Computed values

Ba4Bi2O (#107) by an estimate of the branch point (r²SCAN+rVV10) => charge neutrality level above the VBM 0.38 eV
Sn5O2(PO4)2 (#2) by an estimate of the branch point (r²SCAN) => charge neutrality level above the VBM 1.16 eV
Ruddlesden-Popper barium orthostannate by an estimate of the branch point (r²SCAN) => charge neutrality level above the VBM 2.61 eV
ordered In0.75Al0.25N (#8) by an estimate of the branch point (r²SCAN) => charge neutrality level above the VBM 1.45 eV
MgZnSe2 (I-42d) by an estimate of the branch point (r²SCAN) => charge neutrality level above the VBM 1.73 eV
BaB2S4 (#9) by an estimate of the branch point (r²SCAN+rVV10) => charge neutrality level above the VBM 1.44 eV
MgCd2S3 (#36) by an estimate of the branch point (r²SCAN) => charge neutrality level above the VBM 1.85 eV
ordered PbTe0.8Se0.2 (#139) by an estimate of the branch point (r²SCAN+rVV10) => charge neutrality level above the VBM 0.28 eV
NaCl-type magnesium selenide by an estimate of the branch point (r²SCAN) => charge neutrality level above the VBM 1.65 eV
Be2Ge2AsP3 (#5) by an estimate of the branch point (r²SCAN) => charge neutrality level above the VBM 0.11 eV
Ba3Sn2S7 (P21/c) by an estimate of the branch point (r²SCAN+rVV10) => charge neutrality level above the VBM 1.51 eV
Ba6SbP3 (P21/m) by an estimate of the branch point (r²SCAN+rVV10) => charge neutrality level above the VBM 0.28 eV